CrSi2 (space group I4/mmm), (110) surface, 4.3 Å film by r²SCAN (remark: doubtful: it includes the strain energy of another functional's geometry) → surface energy σ 2.1 J m⁻²